According to DFT (r2SCAN), B6P2AsSb3 in No. 156 (remark: doubtful: the gap is so narrow that the bands may be inverted) has a harmonic average of the effective mass of holes over crystal directions of 0.296 m_e. At the DFT (LDA) level, ZnHgIn2F10 in P-1 (remark: doubtful: it includes the strain energy of another functional's geometry) shows a formation enthalpy of -2.28 eV atom⁻¹. At the DFT (PBEsol) level, SnHg3ZnS5 in No. 160 shows a conduction-band effective mass of 0.07 m_e. At the hybrid DFT (HSE06) level, MnPd5 in No. 65 (remark: without LO-TO splitting) shows a highest-frequency Γ mode without LO–TO splitting of 214 1/cm.